r²SCAN+D3(BJ) predicts that Sc₂Sb₂S₃Te₃ in No. 6 has a formation energy of -0.98 eV per atom.
PBEsol predicts that a neutral N vacancy defect (Vac(N)) in Ca₂NI in No. 194 (32 atoms/cell) (remark: doubtful) has a net spin moment of the cell of 0.333 μB and a largest spin moment on one atom of 0.013 μB.
PET-OMat-S (machine-learned potential) predicts that a substitutional Bi impurity at the Mo site (Bi(Mo)) (11-fold site) in MoAl₄ in No. 8 (1 of 6 replaced) has a substitution energy of 3.56 eV.
MACE-MPA-0 (machine-learned potential) gives a (0 1 0)-oriented TiNi₂CuAl₂ surface in No. 38 (slab thickness = 4.2 Å) a surface energy of 1.44 J/m².
LDA predicts that Rh₂Si in No. 62 has a density of states within about 0.4 eV of the Fermi level of 0.675 states/eV per atom.
PET-OMat-S (machine-learned potential) gives a (0 1 0)-oriented Hf₂N surface in No. 58 (slab thickness = 5.4 Å) a surface energy of 2.01 J/m².
r²SCAN+D3(BJ) predicts that a substitutional Bi impurity at the Hf site (Bi(Hf)) (site 1 of 2) in Hf₄TaSe₁₀ in No. 164 (x_Bi = 25%) has a density of states within about 0.4 eV of the Fermi level of 0.280 states/eV per atom.
PBEsol predicts that FeSn₂ in No. 140 (remark: not the ground state) has a density of states within about 0.4 eV of the Fermi level of 0.642 states/eV per atom, a spin polarisation near the Fermi level of -32.86 % and a largest spin moment on one atom of 1.511 μB. In the lab, it shows an ordered moment of 1.6 μB (tetragonal, for Fe, neutron diffraction).
HSE06 gives a (112̄0)-oriented BaSbAs surface in No. 156 (slab thickness = 7.2 Å) a density of states within about 0.2 eV of the Fermi level of 0.339 states/eV per atom.
r2SCAN predicts that a (1 0 0)-oriented Zr₃N₂ surface in No. 71 (slab thickness = 9.8 Å) has a mean distance to the nearest neighbour of 2.192 Å, a distance between the film's outermost nuclei of 8.197 Å and a shortest distance between two atoms of 2.121 Å.
HSE06 gives a (1 1 0)-oriented Zr₂NbIn surface in No. 123 (slab thickness = 5.0 Å) a work function of 4.16 eV.
PBEsol predicts that a thin film exposing the (010) face of ScAu₅ (≈8 Å thick, Au → Cu substitution at the outermost Au sites) has a work function of 3.71 eV.